Simulation summary

amorphous oxide with a metal composition of In:Ga:Zn = 1:4:1, O atom (neighbours Ga at 1.83 Å (which has 5 O), Ga at 1.93 Å (6 O), Zn at 2.10 Å (4 O), Ga at 2.12 Å (5 O); 3.88 Å from the defect) at an O vacancy (charge +2; the missing O was bonded to 1 In, 1 Ga and 1 Zn; nearest metals Zn at 2.2 Å, In at 2.4 Å, Ga at 2.7 Å, Ga at 3.2 Å and Ga at 3.8 Å) by DFT-r2SCAN (remark: such values missed their lab check; a learned potential made the glass; the sign means little, as η is near 1) -> electric quadrupole coupling constant C_Q of the O-17 nucleus -3.37 MHz, electric field gradient asymmetry parameter 0.90
amorphous In₂O₃ (a-In₂O₃), O atom (bonded to 3 In at 2.12 to 2.16 Å), pristine structure from quench run 6 by DFT-r2SCAN (remark: such values missed their lab check; a learned potential made the glass) -> electric quadrupole coupling constant C_Q of the O-17 nucleus 4.11 MHz, electric field gradient asymmetry parameter 0.22
amorphous gallium zinc oxide with an atomic Ga:Zn ratio of 5:1, O atom (bonded to 3 Ga and 1 Zn; 3.33 Å from the defect) at interstitial H (charge +1; as a hydroxyl; nearest metals Ga at 2.3 Å, Zn at 2.4 Å, Zn at 2.8 Å, Ga at 3.0 Å and Ga at 3.3 Å) by HSE06 on r2SCAN geometries (remark: such values missed their lab check; a learned potential made the glass) -> electric quadrupole coupling constant C_Q of the O-17 nucleus -1.94 MHz
amorphous oxide with a metal composition of In:Ga:Zn = 3:2:1, O atom (bonded to 1 In, 1 Ga and 1 Zn at 1.83 to 2.04 Å), pristine structure from quench run 5 by HSE06 on r2SCAN geometries (remark: such values missed their lab check; a learned potential made the glass) -> electric quadrupole coupling constant C_Q of the O-17 nucleus 5.67 MHz
amorphous indium zinc oxide with an atomic In:Zn ratio of 5:1, O atom (bonded to 4 In; 2.82 Å from the defect) at an O vacancy holding one H (charge +1; as H on metal; the missing O was bonded to 3 In; nearest metals In at 2.0 Å, In at 2.3 Å, In at 2.3 Å, Zn at 3.0 Å and In at 3.4 Å) by HSE06 on r2SCAN geometries (remark: such values missed their lab check; a learned potential made the glass) -> electric quadrupole coupling constant C_Q of the O-17 nucleus 1.95 MHz
amorphous In-Ga oxide (In:Ga = 2:1), O atom (bonded to 3 In and 1 Ga; to 2 In and 1 Ga without the defect; 2.34 Å from the defect) at an O vacancy with one H 4.3 Å away (charge -1; as H on metal; the missing O was bonded to 2 In and 1 Ga; the metals nearest to the vacant site are In at 1.8 Å, In at 2.0 Å, In at 2.2 Å, In at 2.3 Å and In at 3.8 Å) by LAK on r2SCAN geometries (remark: such values missed their lab check; a learned potential made the glass; it may ionize in a larger cell; metals trap two of the electrons, and in HSE06 such forms are almost never as stable as charge +1; the sign means little, as η is near 1) -> electric quadrupole coupling constant C_Q of the O-17 nucleus -2.63 MHz
amorphous indium gallium oxide with an atomic In:Ga ratio of 1:2, O atom (bonded to 2 In and 1 Ga at 1.83 to 2.10 Å), pristine structure from quench run 8 by HSE06 on r2SCAN geometries (remark: such values missed their lab check; a learned potential made the glass) -> electric quadrupole coupling constant C_Q of the O-17 nucleus 6.12 MHz
amorphous indium zinc oxide with an atomic In:Zn ratio of 1:3, O atom (bonded to 4 In; 3.89 Å from the defect) at interstitial H (charge +1; as a hydroxyl; nearest metals Zn at 2.3 Å, Zn at 2.4 Å, In at 2.7 Å, Zn at 2.9 Å and Zn at 3.2 Å) by DFT-r2SCAN (remark: such values missed their lab check; a learned potential made the glass; includes a lasting rearrangement of the glass) -> electric quadrupole coupling constant C_Q of the O-17 nucleus 2.26 MHz, electric field gradient asymmetry parameter 0.59
amorphous In-Ga-Zn oxide (In:Ga:Zn = 2:3:1), O atom (bonded to 1 In, 2 Ga and 1 Zn; 2.47 Å from the defect) at an O vacancy holding two H (charge +2; as one H on metal and a hydroxyl; the missing O was bonded to 1 In and 2 Ga; nearest metals Ga at 1.8 Å, In at 2.2 Å, Ga at 2.5 Å, Ga at 3.4 Å and Ga at 3.8 Å) by LAK on r2SCAN geometries (remark: such values missed their lab check; a learned potential made the glass) -> electric quadrupole coupling constant C_Q of the O-17 nucleus 1.41 MHz
amorphous indium gallium oxide with an atomic In:Ga ratio of 1:1, O atom (bonded to 2 In and 2 Ga; 2.54 Å from the defect) at an O vacancy holding one H (charge +1; as H on metal; the missing O was bonded to 1 In and 2 Ga; nearest metals Ga at 1.9 Å, In at 2.2 Å, Ga at 2.4 Å, Ga at 2.9 Å and Ga at 3.5 Å) by DFT-r2SCAN (remark: such values missed their lab check; a learned potential made the glass) -> electric quadrupole coupling constant C_Q of the O-17 nucleus 2.89 MHz, electric field gradient asymmetry parameter 0.40
amorphous oxide with a metal composition of In:Ga:Zn = 3:1:2, O atom (bonded to 3 In and 1 Zn; 1.93 Å from the defect) at interstitial H (charge -1; as a hydroxyl; nearest metals In at 2.5 Å, In at 2.6 Å, Zn at 2.6 Å, Zn at 2.7 Å and Zn at 2.7 Å) by DFT-r2SCAN (remark: such values missed their lab check; a learned potential made the glass; metals trap two of the electrons, and in HSE06 such forms are almost never as stable as charge +1; includes a lasting rearrangement of the glass) -> electric quadrupole coupling constant C_Q of the O-17 nucleus -2.23 MHz, electric field gradient asymmetry parameter 0.73
amorphous gallium zinc oxide with an atomic Ga:Zn ratio of 1:2, O atom (bonded to 1 Ga and 2 Zn; to 1 Ga and 3 Zn without the defect; 1.42 Å from the defect) at interstitial H (charge -1; as a hydroxyl; nearest metals Zn at 2.2 Å, Zn at 2.4 Å, Zn at 2.4 Å, Zn at 2.5 Å and Zn at 2.6 Å) by LAK on r2SCAN geometries (remark: such values missed their lab check; a learned potential made the glass; metals trap two of the electrons, and in HSE06 such forms are almost never as stable as charge +1; includes a lasting rearrangement of the glass; the sign means little, as η is near 1) -> electric quadrupole coupling constant C_Q of the O-17 nucleus -3.52 MHz